When a neutral Al vacancy (next to 2 As and 2 Sb) in ordered Ga₀.₆Al₀.₄As₀.₆Sb₀.₄ in #44 (30-atom supercell, referenced to the pure elements) is calculated with HSE06 hybrid DFT (remark: doubtful: it includes the strain energy of another functional's geometry), the formation energy is 3.45 eV.

We ran DFT (PBEsol) on Ru on the In site (site 2 of 3) in In₂AlP₃ in #5 (1 out of 16) (remark: doubtful) and found that its net spin moment of the cell is 0.500 μB and its largest spin moment on one atom is 0.183 μB.

When SrLa₂SnO₆ in #14 is calculated with DFT (PBEsol), the shear modulus (Hill average) is 45.86 GPa, the Young's modulus (Hill average) is 118.8 GPa, the Poisson's ratio (Hill average) is 0.296, the longitudinal speed of sound in a polycrystal is 5.032 km/s and the transverse speed of sound in a polycrystal is 2.711 km/s.

When a neutral Zn vacancy in ordered Cd₀.₅Zn₀.₅O in #122 (32 atoms/cell) is calculated with PBEsol+D3(BJ), the calculated widest gap near the Fermi level is 0.200 eV and the calculated gap between filled and empty levels is 0.000 eV.

When MnSe₂O₅ (0 0 1) in #15 (5.1 Å thin film) is calculated with r2SCAN meta-GGA, the electron affinity is 2.80 eV.

When TaWS₄ in #160 is calculated with HSE06+D3(BJ), the density of states within about 0.4 eV of the Fermi level is 0.289 states/eV per atom.

We ran SOGGA on Ti₃Fe₄Ga (1 1 0) in #123 (6.2 Å thin film) (remark: doubtful) and found that its calculated band gap is 0.00 eV.

When TiTa3NbC5 in Cm is calculated with MS0, the density of states within about 0.4 eV of the Fermi level is 0.284 states/eV per atom.

When a neutral Zn vacancy (next to 12 Zn) in VZn₇ in #225 (32 atoms/cell) is calculated with DFT (PBEsol), the density of states within about 0.4 eV of the Fermi level is 0.519 states/eV per atom and the spin polarisation near the Fermi level is -3.87 %.

We ran DFT-LDA on a neutral Ag vacancy (site 3 of 3) in Ca2Ag4ZnAl3 in P-4m2 (30-atom cell, from the pure elements) (remark: doubtful: it includes the strain energy of another functional's geometry) and found that its formation energy is 1.31 eV.

When FePd₃Cu (1 0 0) in #63 (3.9 Å thin film) is calculated with r2SCAN+rVV10 (remark: doubtful), the spin polarisation near the Fermi level is -57.44 %.

When the (11-20) surface of Sc4InBiN2 in P-6m2 (8.2 Å film) is calculated with DFT (PBEsol), the work function is 3.43 eV.